Calculated properties

Formula & Space group & Case & Method & ε$_{∞}$ (isotropic average) & Direction-averaged n(0) \\
\hline
orthorhombic magnesium silicon nitride & No. 33 & +1.2% uniaxial strain along [100] & r2SCAN+D3(BJ) & 4.078 & 2.019 \\